When a neutral germanium vacancy (site 3 of 4) in Sn3Ge4Si5 (space group Cm, monoclinic) (periodic cell with 24 atoms) is calculated with HSE06, the density of electronic states g(E) within roughly 0.4 eV on either side of the Fermi level is 0.153 states/eV per atom.

When Sb2Te5 (space group C2/m, monoclinic) is calculated with SCAN+rVV10, the cell volume per atom is 35.5 Å^3/atom.

When a neutral In-on-Ti antisite in TiV3In2C2 (space group P3m1) (32-atom cell) is calculated with PBEsol, the density of electronic states g(E) within roughly 0.4 eV on either side of the Fermi level is 0.613 states/eV per atom.

When Mg2CdHgZn2Te6 (space group C2, monoclinic) is calculated with MVS, the m_e* is 0.20 m₀.